Calculated properties

- K3Ta(O2)4 in I-42m: the RPA on the rivals' mixture (on r2SCAN's orbitals) RPA energy relative to competing phases 65 meV/atom
- Hf2Ni3Si in P6_3/mmc: the RPA on the rivals' mixture (on r2SCAN's orbitals) RPA energy relative to competing phases 52 meV/atom
- Li2CaPt3 in P6/mmm: the RPA on the rivals' mixture (on r2SCAN's orbitals) RPA energy relative to competing phases 41 meV/atom
- BaMg2O3 in Immm: the RPA on the rivals' mixture (on r2SCAN's orbitals) RPA energy relative to competing phases 51 meV/atom